Simulation summary

Crystal, Symmetry, System, Theory, Remark, Result
amorphous In-Ga-O with In:Ga = 1:1, -, "In atom (with a share of the trapped electrons; neighbours O at 2.12, 2.31, 2.34, 2.37 and 2.48 Å; nearest metal In at 2.98 Å; 1.89 Å from the defect) at an O vacancy (charge 0; the missing O was bonded to 3 In; nearest metals In at 1.7 Å, In at 1.9 Å, In at 2.6 Å, Ga at 3.4 Å and Ga at 3.5 Å)", DFT-r2SCAN, a learned potential made the glass, excess s-electron population in the atomic sphere over that of the same atom in the absence of the defect 0.12
HBr/hydroxylated wz-ZnO(0001) with a bridging OH coverage of 5.6 nm⁻², -, "coverage 0.92 per nm², intact", r²SCAN+rVV10, "the slab has an unscreened polarization field; at best metastable, as a reacted form is lower in r2SCAN+rVV10; a bond of the surface opens", closest-contact distance between adsorbate Br and surface Zn atoms not bonded to each other 3.38 Å; maximum adsorption-induced Br–H bond length change 0.014 Å
cobalt aluminide (CoAl), "Pm-3m, cubic", "S interstitial, most stable site, S next to 4 Co and 2 Al", DFT-r2SCAN, "run without spin, though r2SCAN would give the crystal moments; rough, from a coarse k-mesh", trace of the relaxation volume tensor 24.0 Å^3
Si substituting for Al at the metastable form of the coincidence interface of RuAl(110) with O-terminated α-quartz SiO2(0001), -, "one solute atom per 1.26 nm², matched at 10:6 surface cells, rotated by 0°, SiO2 strained by 1.1% and -1%", RPBE, "not checked against measurements; an idealized interface, with no sites tried inside the SiO2; the partner has distorted; the clean interface may be only metastable; the host has moments that may be an artifact; the interface was relaxed in a higher electronic state", min E_seg vs. substitutional solute in bulk RuAl (E_seg < 0: segregation favored) -0.28 eV
aluminum (Al), "Fm-3m, cubic", "decohesion at a (111) layer of sulfur atoms substituting for aluminum, 3.63 S per nm² or 1 per 4 primitive cells of the plane, neutral cell, cut between atomic planes 2.30 Å apart", DFT-r2SCAN, this method missed its lab check, "relaxed ΔW_sep per S atom (bulk-to-surface E_seg, negative if embrittling) -1.72 eV; relative shift of the relaxed separation work from the pure-crystal value -53.0 %"
surface-bound C2H6 on aluminum-terminated Al3Ti(110), -, -, r²SCAN+rVV10//rev-vdW-DF2, the same calculation in rev-vdW-DF2 missed its lab check on binding energies, "harmonic-oscillator adsorption free energy at 10 Pa, 200 °C 0.73 eV; harmonic-oscillator adsorption free energy at 10 Pa, 300 °C 0.91 eV; harmonic-oscillator adsorption free energy at 10 Pa, 400 °C 1.09 eV"
aqueous cleavage of the Si-Si bond of SiH2-SiH2 in the ring SiH2(SiH2)3 (a cluster model of amorphous silicon) by F⁻, -, "3 further explicit waters, etchant at 1 mol/L, associative path", ωB97M-V/SMD//B3LYP-D4, "this method missed its lab check; no saddle was found, so a constrained structure stands in for it", "relative electronic energy of TS3 (Si–O bond forming, separated reactants = 0) -24.8 kJ mol⁻¹"
"Pca2₁ Hf0.5Zr0.5O2 with 6.25% Gd on cation sites, compensated by vacancies on 1.56% of O sites", -, "(111) film at -1% biaxial strain, one quasi-random Hf15Zr15Gd2O63 cell, single domain, axis 1 the long one and 3 along the polarization as counted from fluorite", DFT-r2SCAN, not checked against measurements, "d33,eff of a clamped film along the film normal -3.16 pm/V"
a Si dangling bond (backed by three N) near the interface of Si3N4 on the polar faces of GaN, -, "1.0 Å into the amorphous Si3N4 from interface 2, the N face, (000-1), of GaN against Si3N4, total charge 0, reaction: Si-H + H′2 → Si-H′ + HH′", r²SCAN + harmonic transition-state theory, one path at one site in one model; only H's modes are counted; no tunnelling; not checked against measurements, "ratio of forward rate constants for H and D, k_f(H)/k_f(D), at 125 °C 2.8; ratio of forward rate constants for H and D, k_f(H)/k_f(D), at 400 °C 2.3; reverse-rate isotope ratio, H over D, at T = 125 °C 2.3; reverse-rate isotope ratio, H over D, at T = 400 °C 2.1"
ferroelectric orthorhombic zirconia, -, substitutional Rh impurity at the Zr site, G0W0 from r²SCAN + r²SCAN relaxation energies, less sure for a partly filled d or f shell; the host's gap may be too narrow; not converged with the cell's size; not checked against measurements, charge-state transition level (0/-1) referenced to the VBM 2.07 eV; charge-state transition level (-1/-2) referenced to the VBM 3.64 eV; charge-state transition level (-2/-3) referenced to the VBM 4.08 eV
MnP-type rhodium germanide, -, "r2SCAN structure, axes b < a < c", DFT-HSE06, -, "ρλ along the a axis at constant λ 34.3 ×10⁻¹⁶ Ω m²; b-axis ρ₀λ figure of merit in the constant-mean-free-path approximation 7.68 ×10⁻¹⁶ Ω m²; resistivity–mean free path product for transport along c, constant-λ approximation 18.4 ×10⁻¹⁶ Ω m²; ρλ product (constant mean free path, from the direction-averaged conductivity) 14.0 ×10⁻¹⁶ Ω m²"
amorphous In-Ga-Zn oxide (In:Ga:Zn = 3:2:1), -, "In atom (neighbours O at 2.05, 2.10, 2.11, 2.18 and 2.38 Å; nearest metal In at 3.10 Å; 3.86 Å from the defect) at an O vacancy (charge +1; the missing O was bonded to 2 In and 1 Ga; nearest metals In at 1.8 Å, In at 2.1 Å, Ga at 2.3 Å, In at 3.0 Å and Ga at 3.4 Å)", HSE06 on r²SCAN geometries, a learned potential made the glass; it may ionize in a larger cell; this form is never the stable one in HSE06, s-channel spin population in the atom's projector augmented-wave sphere 0.002 electrons; n_p↑ − n_p↓ within the atomic PAW sphere 0.000 electrons; net spin of d character in the atom's projector augmented-wave sphere 0.000 electrons
amorphous In-Zn-O with In:Zn = 1:3, -, "O atom (bonded to 1 In and 3 Zn; 3.28 Å from the defect) at an O vacancy (charge 0; the missing O was bonded to 2 In and 2 Zn; nearest metals Zn at 1.6 Å, In at 2.0 Å, Zn at 2.2 Å, In at 2.6 Å and Zn at 2.7 Å)", DFT-r2SCAN, "such values missed their lab check; a learned potential made the glass; it may ionize in a larger cell; the sign means little, as η is near 1", ¹⁷O quadrupolar coupling constant C_Q -2.37 MHz; η (EFG) 0.91
SiGe (F-43m) with Ga on 6.25% of the Ge sites (1.5×10²¹ cm⁻³), -, "ordered alloy, periodic array of neutral dopants, at the undoped r2SCAN lattice, no spin-orbit coupling", LAK on r²SCAN geometries, not checked against measurements, "Fermi level depth below the valence band maximum (undoped host, rigid-band approximation, same hole concentration) 0.442 eV; Fermi-level density of states N(E_F) for the same number of holes in rigid host bands 5.6e+21 per eV per cm³"
rutile germanium dioxide, "P42/mnm, tetragonal", "substitutional N impurity at the O site, charge +2, spin 1/2, about C1 symmetry, nucleus: N with 1 O at 1.41 Å and 2 Ge at 1.86 to 2.04 Å, part of the defect and with the most spin", DFT-HSE06, this charge is never the stable one, nitrogen-14 hyperfine interaction tensor eigenvalue closest to zero 1.77 MHz; intermediate-magnitude principal value of the ¹⁴N hyperfine tensor 3.99 MHz; ¹⁴N HFC tensor principal value of greatest magnitude 131 MHz; core contribution to A_iso(¹⁴N) -43.4 MHz
beta-silicon carbide, -, "substitutional Mg impurity at the C site, charge +4, Mg relaxed off the site, like an interstitial beside a vacancy, no free-carrier scattering, 1e20 defects/cm³", PBEsol (partly with r²SCAN force constants) + T-matrix and Boltzmann transport, "the same calculation in r2SCAN missed its lab check on dopants that give free carriers; the defect's scattering is probably a little low; from a small supercell, whose images affect the defect strongly", average inverse phonon lifetime due to defects at 2 THz 1.3 ns⁻¹; average inverse phonon lifetime due to defects at 3 THz 19 ns⁻¹; average inverse phonon lifetime due to defects at 4 THz 480 ns⁻¹; average inverse phonon lifetime due to defects at 6 THz 110 ns⁻¹; average inverse phonon lifetime due to defects at 8 THz 160 ns⁻¹; average inverse phonon lifetime due to defects at 12 THz 180 ns⁻¹
Al2O3 on In0.5Ga0.5As(001) with cation termination, -, model's 64 O atoms bonded to three Al in the amorphous Al2O3 in a stack, PBEsol on HSE06 geometries, atoms' shifts narrowly missed their lab check; one small model of the interface; the alloy is an ordered stand-in, "mean initial-state O 1s core-level shift (CLS), referenced to the average BE inside the a-Al2O3 -0.03 eV; lowest initial-state O 1s BE shift with respect to the average line position inside the a-Al2O3 -0.90 eV; maximum O 1s binding-energy shift in the initial-state approximation, referenced to the mean in the amorphous Al2O3 interior 0.88 eV"
cyclo[CH(SiCl3)CHCHCHCH]* on Co/Si-terminated CoSi2(110), -, -, optB88-vdW//rev-vdW-DF2, the same calculation in rev-vdW-DF2 missed its lab check on binding energies, "harmonic-oscillator adsorption free energy at 10 Pa, 200 °C -0.02 eV; harmonic-oscillator adsorption free energy at 10 Pa, 300 °C 0.30 eV; harmonic-oscillator adsorption free energy at 10 Pa, 400 °C 0.61 eV"
osmium (Os), "P63/mmc, hexagonal", hafnium on an osmium site at an I2-type (0001) stacking fault, RPBE on r²SCAN geometries, not checked against measurements, segregation energy at the site closest to the fault plane (negative = bound) -0.638 eV
"heavily antimony-doped 3C-SiC (F-43m, doping concentration 1.5×10²¹ cm⁻³, 3.12% C-site substitution)", -, "periodic array of neutral dopants, at the undoped r2SCAN lattice, no spin-orbit coupling", LAK on r²SCAN geometries, not checked against measurements, "VBM shift upon doping, with host-core alignment 0.440 eV; retained spectral weight at the valence band maximum (VBM) 52 %; antimony character of the valence band edge 27 %; change in CBM energy due to doping, with the host atom cores as reference -0.178 eV; fraction of spectral weight preserved at the conduction band edge 97 %; Sb character of the CBM 4.7 %"
amorphous In-Ga-Zn oxide (In:Ga:Zn = 2:1:1), -, "O atom (bonded to 3 In and 1 Zn at 2.03 to 2.29 Å), defect-free, quenched sample 2", HSE06 on r²SCAN geometries, such values missed their lab check; a learned potential made the glass, ¹⁷O quadrupolar coupling constant C_Q 2.16 MHz
amorphous InGaZnO_x (In/Ga/Zn molar ratio 10/1/1), -, "O atom (bonded to 2 In and 1 Ga; to 3 In and 1 Ga without the defect; 2.27 Å from the defect) at an O vacancy (charge +2; the missing O was bonded to 2 In and 1 Ga; nearest metals In at 2.0 Å, In at 2.2 Å, Ga at 2.3 Å, In at 3.6 Å and Zn at 3.8 Å)", HSE06 on r²SCAN geometries, such values missed their lab check; a learned potential made the glass; includes a lasting rearrangement of the glass, ¹⁷O quadrupolar coupling constant C_Q 6.07 MHz
free pair of neutral manganese and indium atoms, -, "lowest electronic state found, spin-unrestricted", scalar-relativistic Hartree-Fock, unlike r2SCAN's, N↑ − N↓ at 2.2 Å separation 8
monoclinic hafnium oxide, -, "Ti interstitial, charge +1, spin 1/2, about Ci symmetry, nucleus: Hf with 7 O at 2.03 to 2.24 Å, 3.3 Å from the atom with the most spin, mean of 2 alike", DD-PBE0 on HSE06 geometries, -, integrated spin magnetization in the atom's Voronoi volume 0.001 electrons